First-principles data

r2SCAN + T-matrix and Boltzmann transport run on 3C-carborundum, Sb atom occupying a C lattice site, charge +1, no free-carrier scattering, 1e20 defects/cm³ (remark: this method missed its lab check on dopants that give free carriers; the defect's scattering is probably a little low; may not be converged in the phonon mesh) finished: 200 K lattice thermal conductivity = 234 W m-1 K-1, 400 K lattice thermal conductivity = 150 W m-1 K-1, 600 K lattice thermal conductivity = 112 W m-1 K-1